ZrRuGa (P-62m) / HSE / theoretical E_g 0.0 eV